{"compound": "aqueous conversion of [Hf(C6H5O2)(OH)(H2O)5]²⁺ (dodecahedral, singlet, ligand bound by 1 phenolic O and 1 phenolic OH, protonated at coordinated phenolic O) to [Hf(C6H4O2)(H2O)6]²⁺ (dodecahedral, singlet, ligand bound by 2 phenolic O)", "system": "balanced by liquid water; ligand, in any protonation state: catecholate", "method": "ωB97M-V/SMD//B3LYP-D4 with no outer waters", "remark": "not checked against measurements", "standard Gibbs free energy change at 25 °C [kJ/mol]": -9.6}
{"compound": "the aqueous conversion of [Ga(C3H6NO2)(H2O)4]²⁺ (octahedral, singlet, ligand bound by 1 amine N and 1 carboxyl O) to [Ga(C3H7NO2)(OH)(H2O)3]²⁺ (octahedral, singlet, ligand bound by 2 carboxyl O, protonated at amine N)", "system": "balanced by liquid water; ligand, in any protonation state: L-alaninate", "method": "PBE0-D3(BJ)/SMD//B3LYP-D4 with no outer waters", "remark": "not checked against measurements", "standard Gibbs free energy change at 25 °C [kJ/mol]": 18.7}